First-principles data

Within r2SCAN meta-GGA, HfSnO4 [Cmmm] is found to have a unit cell dimension a of 6.773 Å, a unit-cell edge length b of 6.834 Å and a cell parameter along the c axis of 3.202 Å.
Within r2SCAN meta-GGA, Sc3Mo4 [I4/mmm] is found to have a heat of formation of 0.02 eV atom⁻¹.